First-principles data

According to optB88-vdW//r2SCAN+rVV10, the reaction HfCp(NMe2)3 → C11H22HfN3* + H* (by C-H scission; HfCp(NMe2)3 = (cyclopentadienyl)tris(dimethylamido)hafnium) at a full inhibitor layer of butanethiol (bound by BuSH → C4H9* + S* + ½ H2; 2.7 per nm²), less one molecule per cell, on clean W(110) (1.48 nm² cell) (remark: not checked against measurements; an unconfirmed saddle) has a transition-state energy (relative to the separated reactants) of -0.94 eV, an activation barrier (from the adsorbed state) of 0.34 eV and a shift of the transition-state energy by the inhibitor (inhibited less uninhibited surface, each at its best site) of 1.58 eV.
At the r2SCAN+rVV10//rev-vdW-DF2 level, SiCl$_{2}$N(CH$_{3}$)$_{2}$* → SiClN(CH$_{3}$)$_{2}$* + Cl* on Ni/Si-terminated NiSi(111) (remark: the same calculation in rev-vdW-DF2 missed its lab check) shows an activation barrier from the adsorbed reactant of 0.86 eV.
At the a collision-limit estimate on CCSD(T)//PBE0-D3(BJ) level, the gas-phase reaction SiH2(PH3) → SiH2 + PH3 (remark: not checked against measurements) shows a log10 of an upper bound on the high-pressure rate constant in s⁻¹ (200 °C) of 6.7, a log10 of an upper bound on the high-pressure rate constant in s⁻¹ (300 °C) of 8.4 and a log10 of an upper bound on the high-pressure rate constant in s⁻¹ (400 °C) of 9.6.
According to ωB97M-V//PBE0-D3(BJ), the gas-phase reaction BH2Br → BH + HBr (remark: not checked against measurements) has a reaction enthalpy at 298 K of 428.5 kJ/mol.
At the LAK on r2SCAN geometries level, a Ga atom (bonded to 5 O; 3.89 Å from the defect) at interstitial H (charge -1; as H on metal; nearest metals Ga at 1.8 Å, In at 1.8 Å, Zn at 2.9 Å, In at 3.0 Å and In at 3.3 Å) in a-InGaZnO (In:Ga:Zn = 3:1:2) (remark: such values missed their lab check; a learned potential made the glass; usually not the lowest form at this charge) shows a quadrupole coupling C_Q of ⁷¹Ga of 4.0 MHz.
According to GGA-PBEsol, the step along [1-11] on the (110) surface of RuAl (Pm-3m) (unreconstructed, one layer high, from the vicinal (5 4 -1) surface with terraces 10.9 Å wide, for the Al atom with 12 neighbours within 3.09 Å) has an outward displacement from the bulk site (normal to the vicinal surface) of 0.03 Å and a mean change in its bond lengths from the bulk of 0.0 %.
At the ωB97X-D3(BJ) level, gaseous NiCl (name: nickel monochloride) shows a Hirshfeld charge on the Ni atom of 0.33 e, a Hirshfeld charge on the Cl atom of -0.33 e, a Hirshfeld spin population on the Ni atom of 0.96 and a Hirshfeld spin population on the Cl atom of 0.04.
According to RPBE at r2SCAN's lattice, a B interstitial defect (B$_\text{i}$) in alpha-quartz SiO$_{2}$ (P3$_{2}$21) (charge +1, C1 symmetry, local vibrational mode: the highest of 3) (remark: its lab check passed, but had no case like this; the structure may be metastable in r2SCAN) has a harmonic wavenumber of 1552 cm-1.
At the HSE06 on r2SCAN geometries level, an In atom (bonded to 6 O; 3.99 Å from the defect) at an O vacancy holding one H (charge +1; as H on metal; the missing O was bonded to 2 In, 1 Ga and 1 Zn; nearest metals In at 2.0 Å, In at 2.2 Å, Zn at 2.5 Å, Ga at 2.8 Å and Zn at 3.6 Å) in amorphous In-Ga-Zn oxide (In:Ga:Zn = 5:1:3) (remark: such values missed their lab check, which had only other elements; a learned potential made the glass; the structure isn't a minimum in HSE06) shows a quadrupole coupling C_Q of ¹¹⁵In of -182 MHz.
At the HSE06 hybrid DFT level, Pt on Ga's site in wurtzite GaN (P63mc) (in its lowest form at each charge) (remark: not checked against measurements) shows a transition level above the valence band top at a hydrostatic volume change of -1.5% (0/-1) of 2.410 eV, a transition level above the valence band top at a hydrostatic volume change of +1.5% (0/-1) of 2.390 eV, a transition level above the valence band top at -2% biaxial strain in the (001) plane (0/-1) of 2.202 eV, a transition level above the valence band top at +2% biaxial strain in the (001) plane (0/-1) of 2.410 eV, a transition level above the valence band top at -1% strain under uniaxial stress along [100] in the most favourable orientation (0/-1) of 2.332 eV and a transition level above the valence band top at +1% strain under uniaxial stress along [100] in the most favourable orientation (0/-1) of 2.392 eV.
According to r2SCAN+rVV10//rev-vdW-DF2, NbI4 (Cmc21) (remark: not checked against measurements) has a harmonic enthalpy of formation at 298 K (from solid Nb and I2 gas at 1 bar) of -0.880 eV/atom.
At the transition-state theory on optB88-vdW//r2SCAN+rVV10 level, the reaction MoF6 → MoF6* (between the inhibitors) at a full inhibitor layer of bis(dimethylamino)dimethylsilane (bound by SiMe2(NMe2)2 → SiC4H12N* + C2H6N*; 1.1 per nm²), less one molecule per cell, on TiN(100) (clean surface) (1.78 nm² cell, gas at 10 Pa) (remark: not checked against measurements; a lower path may exist; from a constrained structure, not a true saddle; the top may be a constrained point on the way into the layer; with estimated vibrations) shows a log10 of the rate constant of the reaction from the adsorbed state in s⁻¹ (400 °C) of -10.7.